Simulation summary

the ALD surface step MoBr4* + Si* → MoBr3* + SiBr* on Mo(110) with 10.7 nm⁻² of preadsorbed Si (1.12 nm² surface supercell) was studied in harmonic transition-state theory on optB88-vdW//rev-vdW-DF2 (remark: the same calculation in rev-vdW-DF2 missed its lab check on clean surfaces' barriers; an adsorbed state may be short-lived; may be too fast, as any rise to the separated fragments isn't counted), where its base-10 logarithm of the per-site forward rate constant in s⁻¹ at 200 °C and unit coverages equals 8.3, its base-10 logarithm of the per-site forward rate constant in s⁻¹ at 300 °C and unit coverages equals 9.0 and its base-10 logarithm of the per-site forward rate constant in s⁻¹ at 400 °C and unit coverages equals 9.4.